First-principles data

## Al$_2$Ga$_2$N$_3$P [P3m1, no. 156], neutral V$_\text{Ga}$ center (4-fold site), 32-site supercell, all Δμ = 0 relative to the elemental phases
PET-MAD-S 1.6 (machine-learned potential) results
formation energy: 6.05 eV